PBEsol on r2SCAN geometries run on Si on Ni's site in amorphous Ni50Ta50, mean over sites (remark: the same calculation in r2SCAN missed its lab check; a learned potential made the glass; only 2 sites gave a value; sites were chosen for an easy hop of the host's atom) finished: relative activation energy for vacancy hopping vs Ni (barrier difference less binding) = 0.00 eV